r2SCAN+U gives CdI2-type VBr2 in P-3m1 a ΔH<sub>f</sub> of -1.21 eV atom⁻¹. When it is measured, the formation enthalpy is -83 kcal/mol (CdI2 type, 298 K). r2SCAN+U predicts that monoclinic Fe<sub>6</sub>O<sub>7</sub>F in #8 has a cell volume per atom of 11.1 Å³ per atom. GGA-PBE gives Ir2PdSi in I4/mcm a cell volume per atom of 14.2 Å³ per atom. r2SCAN+rVV10 gives monoclinic Li<sub>2</sub>Mn<sub>3</sub>Te<sub>4</sub> in #12 a maximum local moment m<sub>max</sub> of 4.27 μ_B, a magnetic polarization J of 0.00 T and an energy change from FM to the most stable non-FM ordering of -187 meV per magnetic atom. LDA gives rhombohedral Au<sub>3</sub>AsSe<sub>3</sub> in #161 (compare: mixture) a volume in the local-density approximation of 21.13 Å³ per atom and a LDA-calculated formation enthalpy ΔH<sub>f</sub> at 0 K of 0.013 eV atom⁻¹. r2SCAN+rVV10 predicts that triclinic Cu<sub>3</sub>Ti<sub>3</sub>I<sub>14</sub> in #1 has a ΔH<sub>f</sub> of -0.63 eV atom⁻¹. r²SCAN predicts that orthorhombic LaRhSn<sub>2</sub> in #63 has a G-modulus of 34 GPa and an elastic modulus of 90 GPa. r²SCAN gives tetragonal Co<sub>2</sub>NiGa in #123 a D<sub>calc</sub> of 8.94 g/cm^3, a signed distance to the hull of all other phases (positive above) of 89 meV atom⁻¹, an E<sub>coh</sub> per atom of 4.35 eV atom⁻¹ and a N(E<sub>F</sub>) of 0.87 per eV per atom. HSE06 gives cubic La<sub>3</sub>Au<sub>3</sub>Bi<sub>4</sub> in #220 a cell volume per atom of 27.8 Å³ per atom. r2SCAN+rVV10 gives monoclinic K<sub>2</sub>NaCuCl<sub>6</sub> in #14 a maximum local moment m<sub>max</sub> of 0.84 μ_B, a magnetic polarization J of 0.00 T and an energy change from FM to the most stable non-FM ordering of -5.9 meV per magnetic atom. r²SCAN predicts that tetragonal KPdH<sub>2</sub> in #123 has a D<sub>calc</sub> of 4.34 g/cm^3, a signed distance to the hull of all other phases (positive above) of 39 meV atom⁻¹, an E<sub>coh</sub> per atom of 2.68 eV atom⁻¹ and a N(E<sub>F</sub>) of 0.11 per eV per atom. r²SCAN gives ZrFeAs in P-62m a total magnetic moment per atom of 0.00 μB/atom. r2SCAN+rVV10 gives orthorhombic Ni(NH<sub>3</sub>)<sub>2</sub>Br<sub>2</sub> in #44 a D<sub>calc</sub> of 2.86 g/cm^3, a signed distance to the hull of all other phases (positive above) of 47 meV atom⁻¹ and an E<sub>coh</sub> per atom of 3.38 eV atom⁻¹. r2SCAN+rVV10 gives KH2AsO4 in Fdd2 a ΔH<sub>f</sub> of -1.50 eV atom⁻¹. Experiment gives KH2AsO4 (I-42d) a formation enthalpy of -271.5 kcal/mol (298 K). r2SCAN+U gives monoclinic KCrZr<sub>2</sub>O<sub>6</sub> in #10 (remark: the magnetic order is undecided) a total magnetic moment per atom of 0.30 μB/atom. r²SCAN predicts that BaF2 in P-62m has a D<sub>calc</sub> of 5.47 g/cm^3 and an E<sub>coh</sub> per atom of 5.42 eV atom⁻¹. Measurements on BaF2 (Fm-3m) find a density of 4.89 g/cm³ (printed as specific gravity) and a cohesive energy of 5.297 eV per atom. r²SCAN gives cubic LiCo<sub>2</sub>Sn in #225 a ΔH<sub>f</sub> of 0.20 eV atom⁻¹. HSE06 predicts that AgCuCl4 in P-1 has a calculated direct gap E<sub>g</sub>^dir of 1.60 eV. r²SCAN gives tetragonal Rb<sub>2</sub>Sr(O<sub>2</sub>)<sub>2</sub>He in #122 a ΔH<sub>f</sub> of -1.36 eV atom⁻¹. r²SCAN predicts that orthorhombic CaMnAs<sub>2</sub> in #44 has a D<sub>calc</sub> of 4.78 g/cm^3, a signed distance to the hull of all other phases (positive above) of 5 meV atom⁻¹, an E<sub>coh</sub> per atom of 3.66 eV atom⁻¹ and a N(E<sub>F</sub>) of 0.05 per eV per atom. r²SCAN gives hexagonal Os<sub>5</sub>Cu<sub>3</sub> in #187 a cell volume per atom of 13.4 Å³ per atom. r²SCAN predicts that rhombohedral PtZr<sub>2</sub>Se<sub>6</sub> in #148 (no spin) has a ΔH<sub>f</sub> of -1.12 eV atom⁻¹. r²SCAN gives tetragonal HfNi<sub>2</sub>Al<sub>5</sub> in #139 a D<sub>calc</sub> of 6.26 g/cm^3, a signed distance to the hull of all other phases (positive above) of 13 meV atom⁻¹, an E<sub>coh</sub> per atom of 4.78 eV atom⁻¹ and a N(E<sub>F</sub>) of 0.28 per eV per atom. PBE force theorem, Monte Carlo predicts that cubic HfFe<sub>5</sub> in #216 (transition: Curie) has a Curie temperature from the magnetic force theorem of 1388 K.